DFT results

rutile SnO2 (P42/mnm), Ti on Sn's site, charge +1, spin 1/2, about C2v symmetry, nucleus: Sn with 6 O at 2.05 to 2.10 Å, 4.76 Å from the atom with the most spin by HSE06 hybrid DFT (remark: the isotropic part lacks core polarization) => principal ¹¹⁹Sn hyperfine coupling constant of smallest magnitude 10.3 MHz, intermediate-magnitude principal value of the ¹¹⁹Sn hyperfine tensor 10.3 MHz, principal ¹¹⁹Sn hyperfine coupling constant of largest magnitude 11.5 MHz